First-principles data

| Compound | Symmetry | Theory | Bulk elastic modulus [GPa] |
|---|---|---|---|
| Ir2RhNi2 | C2/m, #12 | r2SCAN | 283 |
| kyanite-type Al2GeO5 | P-1, #2 | r2SCAN | 176 |
| Cu3Ba2 | R-3m, #166 | r2SCAN+rVV10 | 28 |
| Tc3Sc5B4 | Pmmm, #47 | r2SCAN | 139 |
| Al4Ga4OsRu3 | C2, #5 | r2SCAN | 190 |
| Ta5W4B2 | Cmmm | r2SCAN | 275 |
| CaAlO4B | Ccc2, #37 | r2SCAN | 94 |
| Pt4SeS3 | P-4m2, #115 | r2SCAN | 137 |